Formula; Symmetry; Case; Functional; Remark; Result
4H-silicon carbide; -; O-vacancy pair (OC–VC), first defect on the hexagonal (h) and second on the cubic (k) C site, net magnetic moment 0 μB when the charge is +2 and 1 μB when it is +1; DD-r2SCAN; -; "configuration coordinate displacement ΔQ for the +2/+1 transition 1.58 amu^½ Å; maximum atomic displacement between charge states +2 and +1 0.21 Å"
wurtzite GaN; P63mc; S on N's site next to interstitial H, net spin 0 μB at charge +2 and 1 μB at charge +1; HISS; "one charge is never the lowest (negative U); the pair isn't bound at some charges"; "configuration coordinate displacement ΔQ for the +2/+1 transition 2.55 amu^½ Å; maximum atomic displacement between charge states +2 and +1 0.28 Å"
tetragonal strontium titanium oxide; -; Os on the Ti site (OsTi), M_tot = 1 μ_B at q = +3, M_tot = 2 μ_B at q = +2; r2SCAN meta-GGA; "depends on the cell's size; may include a distortion of the host itself"; "configuration coordinate displacement ΔQ for the +3/+2 transition 1.62 amu^½ Å; maximum atomic displacement between charge states +3 and +2 0.07 Å"
As vacancy near the interface of pseudomorphic In₀.₅Al₀.₅As on In₀.₅Ga₀.₅As(001); -; 3.7 Å from interface 1 on the In₀.₅Ga₀.₅As side, at a site with 2 Ga and 2 In nearest neighbours; HSE06 hybrid DFT; "one site in one model; one charge is only metastable; not converged with the cell's size; this method missed its lab check; includes rebonding"; configuration coordinate displacement ΔQ for the +1/-1 transition 11.9 amu^½ Å